Calculated properties

compound	system	theory	remark	result
HfO2(-111) (monoclinic, clean surface)	surface Hf atom (bonded to 6 O, and to N of the adsorbate; 0.9 Å below the adsorbate-free surface's top heavy atom) beside reacted SiH2(NHtBu)2 (split into C4H12NSi (on Hf and O) and C4H10N (on Hf)), surface coverage 0.76 nm⁻²	r2SCAN ΔSCF on r2SCAN+rVV10 geometries	its lab check passed, but had no case like this; its calibration, in a metal, may not carry over; other products may be lower; less sure for a transition metal in a compound	BE(Hf 4f7/2) relative to E_vac of the surface prior to adsorption (single-line experimental calibration) 21.84 eV
reaction C2* → 2 C* on Mo(110) precovered with 10.7 O per nm²	lateral cell area: 1.12 nm²	rev-vdW-DF2	not checked against measurements; the layer rearranges into a higher form than its reference, and a lower one may exist; the layer has a lower arrangement that the search missed	reaction energy at infinite separation of the adsorbed species -1.60 eV
gas-phase ion-pair formation e⁻ + BF3(SMe2) → BF2(SMe2)⁺ + F⁻ + e⁻	-	B2GP-PLYP-D3(BJ)//ωB97X-D3(BJ)	not checked against measurements	thermochemical threshold at 0 K 8.99 eV
hydroxylated α-quartz SiO2(0001) (9.7 geminal silanols/nm²)	etch step (*O)Si(OH)3 + H2O(g) + H2O(g) → *OH + H2O(g) + Si(OH)4(g) (H2O breaking the last Si-O back bond, with a second H2O as the proton's relay; once the site has reacted with 1 H2O), 1.44 nm² slab model	HSE06-D3(BJ)//r2SCAN+rVV10 with a CCSD(T) cluster correction	not checked against measurements	ΔE_ads of the co-adsorbed reactant pair (negative if favorable) -1.08 eV; energy of the separated products relative to the separated reactants 1.25 eV; ΔE (separated reactants → adsorbed products) -0.88 eV